Simulation summary

AgWO3 (space group #221) by DFT (PBEsol) => energy of formation -1.46 eV per atom
cubic perovskite CsCdF3 by DFT (PBEsol) => mean electron mass 0.40 electron masses